DFT results

At the HSE06 on r2SCAN geometries level, an In atom (bonded to 6 O; 3.83 Å from the defect) at an O vacancy holding one H (charge -1; as H on metal; the missing O was bonded to 2 In and 1 Ga; nearest metals Zn at 1.7 Å, In at 2.0 Å, In at 2.5 Å, Zn at 3.0 Å and Ga at 3.5 Å) in a-InGaZnO$_{4}$ obtained at a quenching rate of 270 K ps⁻¹ (remark: such values missed their lab check, which had only other elements; a learned potential made the glass; it may ionize in a larger cell; metals trap two of the electrons, and in HSE06 such forms are almost never as stable as charge +1) shows a ¹¹⁵In NQCC (C_Q) of 270 MHz.